Calculated properties

An O atom (bonded to 3 Ga; 2.85 Å from the defect) at interstitial H (charge -1; as a hydroxyl; nearest metals Ga at 2.5 Å, Ga at 2.6 Å, Ga at 2.9 Å, Ga at 3.2 Å and Ga at 3.2 Å) in amorphous Ga2O3 was studied in HSE06 on r2SCAN geometries (remark: such values missed their lab check; a learned potential made the glass; it may ionize in a larger cell; metals trap two of the electrons), where its ¹⁷O C_Q equals 5.01 MHz.
the gas-phase ligand exchange WHF5 + SiH4 → WH2F4 + SiH3F was studied in ωB97X-D3(BJ), where its length of the first reactant's tungsten–fluorine bond undergoing reaction equals 1.84 Å, its MBO(W–F) for the reacting bond in the first reactant equals 1.08, its atomic charge of W in the first reactant from Hirshfeld population analysis equals 0.91 e, its internuclear distance of the reacting Si–H bond in the second reactant equals 1.48 Å, its second-reactant Mayer bond order for the Si–H bond that undergoes reaction equals 0.96 and its Hirshfeld atomic charge q(Si) in the second reactant equals 0.29 e.